Within r2SCAN, MgSn3Te4 (R3m) (carriers: holes, per-atom: 0.05) is found to have a r2SCAN superconducting transition temperature at a doping of 0.05 holes per atom of 0.4 K, a superconducting T_c from an anisotropic r2SCAN calculation at a hole concentration of 0.05 per atom of 0.4 K, an electron-phonon coupling strength calculated with r2SCAN at a hole concentration of 0.05 per atom of 0.41 and a r2SCAN ω_ln for hole doping of 0.05 per atom of 7.4 meV. Within r2SCAN, GeAs (germanium arsenide) (R3m, rhombohedral) (carriers: holes, per-atom: 0.05) is found to have a r2SCAN superconducting transition temperature at a doping of 0.05 holes per atom of 0.0 K, a superconducting T_c from an anisotropic r2SCAN calculation at a hole concentration of 0.05 per atom of 0.0 K, an electron-phonon coupling strength calculated with r2SCAN at a hole concentration of 0.05 per atom of 0.21 and a r2SCAN ω_ln for hole doping of 0.05 per atom of 8.1 meV. Within r2SCAN, the silver mercury tin sulfide Ag2HgSnS4 (I-42m, tetragonal) (carriers: holes, per-atom: 0.05) is found to have a r2SCAN superconducting transition temperature at a doping of 0.05 holes per atom of 0.0 K, a superconducting T_c from an anisotropic r2SCAN calculation at a hole concentration of 0.05 per atom of 0.1 K, an electron-phonon coupling strength calculated with r2SCAN at a hole concentration of 0.05 per atom of 0.33 and a r2SCAN ω_ln for hole doping of 0.05 per atom of 8.4 meV. GaN (gallium(III) nitride) (P3m1, trigonal) (carriers: holes, per-atom: 0.05) was studied in r2SCAN, where its r2SCAN superconducting transition temperature at a doping of 0.05 holes per atom equals 2.6 K, its superconducting T_c from an anisotropic r2SCAN calculation at a hole concentration of 0.05 per atom equals 2.6 K, its electron-phonon coupling strength calculated with r2SCAN at a hole concentration of 0.05 per atom equals 0.46 and its r2SCAN ω_ln for hole doping of 0.05 per atom equals 29.3 meV.